r2SCAN run on MgAgAu₂Zn (space group No. 11) finished: imaginary dielectric function ε_2 (interband only) at 0.5 eV = 129, imaginary dielectric function ε_2 (interband only) at 0.75 eV = 71, imaginary dielectric function ε_2 (interband only) at 1 eV = 40, imaginary dielectric function ε_2 (interband only) at 1.25 eV = 25, imaginary dielectric function ε_2 (interband only) at 1.5 eV = 18, imaginary dielectric function ε_2 (interband only) at 2 eV = 12
r2SCAN run on Ag₃Zn₂Al₂ (space group No. 2) finished: imaginary dielectric function ε_2 (interband only) at 0.5 eV = 96, imaginary dielectric function ε_2 (interband only) at 0.75 eV = 69, imaginary dielectric function ε_2 (interband only) at 1 eV = 45, imaginary dielectric function ε_2 (interband only) at 1.25 eV = 36, imaginary dielectric function ε_2 (interband only) at 1.5 eV = 29, imaginary dielectric function ε_2 (interband only) at 2 eV = 23
r2SCAN run on Ti₄Ni₄Ge₇ (space group No. 139) finished: imaginary dielectric function ε_2 (interband only) at 0.5 eV = 62, imaginary dielectric function ε_2 (interband only) at 0.75 eV = 47, imaginary dielectric function ε_2 (interband only) at 1 eV = 40, imaginary dielectric function ε_2 (interband only) at 1.25 eV = 29, imaginary dielectric function ε_2 (interband only) at 1.5 eV = 24, imaginary dielectric function ε_2 (interband only) at 2 eV = 17
r2SCAN+rVV10 run on Y5Sb4As (space group I4/mmm) finished: imaginary dielectric function ε_2 (interband only) at 3 eV = 11, imaginary dielectric function ε_2 (interband only) at 5 eV = 11
r2SCAN run on Ni₆SiAs (space group No. 123) finished: imaginary dielectric function ε_2 (interband only) at 0.5 eV = 38, imaginary dielectric function ε_2 (interband only) at 0.75 eV = 25, imaginary dielectric function ε_2 (interband only) at 1 eV = 40, imaginary dielectric function ε_2 (interband only) at 1.25 eV = 53, imaginary dielectric function ε_2 (interband only) at 1.5 eV = 58, imaginary dielectric function ε_2 (interband only) at 2 eV = 27
r2SCAN run on CaY2Cu3 (space group P4/mmm) finished: imaginary dielectric function ε_2 (interband only) at 3 eV = 7.0, imaginary dielectric function ε_2 (interband only) at 5 eV = 6.9
r2SCAN run on BaCu₂BSe₄ (space group No. 121) finished: imaginary dielectric function ε_2 (interband only) at 0.5 eV = 26, imaginary dielectric function ε_2 (interband only) at 0.75 eV = 8.1, imaginary dielectric function ε_2 (interband only) at 1 eV = 3.4, imaginary dielectric function ε_2 (interband only) at 1.25 eV = 2.9, imaginary dielectric function ε_2 (interband only) at 1.5 eV = 2.4, imaginary dielectric function ε_2 (interband only) at 2 eV = 1.1
r2SCAN run on BaMg₃In₂ (space group No. 12) finished: imaginary dielectric function ε_2 (interband only) at 3 eV = 12, imaginary dielectric function ε_2 (interband only) at 5 eV = 2.6
r2SCAN run on Sc4SiC2S (space group P-6m2) finished: imaginary dielectric function ε_2 (interband only) at 3 eV = 9.5, imaginary dielectric function ε_2 (interband only) at 5 eV = 8.1
r2SCAN run on HfCo₅ (space group No. 191) finished: imaginary dielectric function ε_2 (interband only) at 3 eV = 16, imaginary dielectric function ε_2 (interband only) at 5 eV = 8.0
r2SCAN run on ScZr₅Al₂ (space group No. 55) finished: imaginary dielectric function ε_2 (interband only) at 0.5 eV = 87, imaginary dielectric function ε_2 (interband only) at 0.75 eV = 70, imaginary dielectric function ε_2 (interband only) at 1 eV = 49, imaginary dielectric function ε_2 (interband only) at 1.25 eV = 38, imaginary dielectric function ε_2 (interband only) at 1.5 eV = 31, imaginary dielectric function ε_2 (interband only) at 2 eV = 23
r2SCAN run on BaGa₂Sn₃ (space group No. 191) finished: imaginary dielectric function ε_2 (interband only) at 0.5 eV = 147, imaginary dielectric function ε_2 (interband only) at 0.75 eV = 87, imaginary dielectric function ε_2 (interband only) at 1 eV = 51, imaginary dielectric function ε_2 (interband only) at 1.25 eV = 32, imaginary dielectric function ε_2 (interband only) at 1.5 eV = 28, imaginary dielectric function ε_2 (interband only) at 2 eV = 19
r2SCAN run on Sc₄TaN₅ (space group No. 71) finished: imaginary dielectric function ε_2 (interband only) at 3 eV = 2.2, imaginary dielectric function ε_2 (interband only) at 5 eV = 6.5
r2SCAN run on Ba₂Rh₃PtSn₄ (space group No. 115) finished: imaginary dielectric function ε_2 (interband only) at 3 eV = 7.2, imaginary dielectric function ε_2 (interband only) at 5 eV = 6.7
r2SCAN run on Sc₂MnZn₃ (space group No. 194) finished: imaginary dielectric function ε_2 (interband only) at 0.5 eV = 56, imaginary dielectric function ε_2 (interband only) at 0.75 eV = 39, imaginary dielectric function ε_2 (interband only) at 1 eV = 35, imaginary dielectric function ε_2 (interband only) at 1.25 eV = 30, imaginary dielectric function ε_2 (interband only) at 1.5 eV = 21, imaginary dielectric function ε_2 (interband only) at 2 eV = 14
r2SCAN run on Sc₂Zn₁₆Al (space group No. 160) finished: imaginary dielectric function ε_2 (interband only) at 0.5 eV = 70, imaginary dielectric function ε_2 (interband only) at 0.75 eV = 64, imaginary dielectric function ε_2 (interband only) at 1 eV = 43, imaginary dielectric function ε_2 (interband only) at 1.25 eV = 31, imaginary dielectric function ε_2 (interband only) at 1.5 eV = 35, imaginary dielectric function ε_2 (interband only) at 2 eV = 30